{"formula": "tetragonal La₅Ag", "sg": "P4/mmm, tetragonal", "case": "biaxially strained by +3% in the (110) plane", "xc": "HSE", "remark": "without LO-TO splitting", "highest zone-center phonon frequency [cm⁻¹]": 96}
{"formula": "zinc-blende gallium antimonide", "case": "+6.75% [110]/[001] shear strain", "xc": "revTPSS", "energy relative to the unstrained cell [meV/atom]": 15.54, "shear stress [GPa]": 2.523}
{"formula": "Sn2SiGe2", "sg": "R3m", "case": "at 4 GPa", "xc": "r²SCAN", "density of states within about 0.2 eV of the Fermi level [states/eV per atom]": 0.097}
{"formula": "Mn2OsSi", "sg": "F-43m", "xc": "GGA-PBEsol", "remark": "not the ground state", "lowest optical phonon at the zone centre (negative if imaginary) [cm⁻¹]": 244.6}